DFT results

WC predicts that TiTaNb2C2 [P3m1] has a density of states N(E) averaged over approximately EF ± 0.2 eV of 0.723 states/eV per atom.
LAK predicts that Ti2GeSi2 [Immm] (on the lattice of Ti2PtSi2) has a density of states N(E) averaged over approximately EF ± 0.2 eV of 0.653 states/eV per atom.
DFT-HSE06 predicts that Zr4MgSn [I422] has a density of states N(E) averaged over approximately EF ± 0.2 eV of 0.736 states/eV per atom.
rVV10 gives TiNbSe4 [P2/m] a density of states N(E) averaged over approximately EF ± 0.2 eV of 0.541 states/eV per atom, a Voigt–Reuss–Hill shear modulus of 26.04 GPa, a Hill-averaged Young's modulus of 64.66 GPa and a Poisson's ratio (Voigt–Reuss–Hill average) of 0.241.
WC gives LaYSn2 [Amm2] a density of states N(E) averaged over approximately EF ± 0.2 eV of 0.717 states/eV per atom and a mean Fermi velocity ⟨vF⟩ of 3.472 10⁵ m/s.
DFT (LDA) predicts that Ba2Zn2SiSn [P-6m2] has a density of states N(E) averaged over approximately EF ± 0.2 eV of 0.352 states/eV per atom.
AM05+SOC predicts that BaIrF6 [R-3m] (+1.5% biaxial strain in the (11-20) plane) (remark: doubtful: the run may have ended in a false, metastable or unconverged electronic or spin state) has a density of states N(E) averaged over approximately EF ± 0.2 eV of 0.703 states/eV per atom and a maximum site-projected spin moment of 0.001 Bohr magnetons.
DFT-HSE06 predicts that GaSb3As4 [P-3m1] (on the lattice of GaAl3As4) has a density of states N(E) averaged over approximately EF ± 0.2 eV of 0.314 states/eV per atom.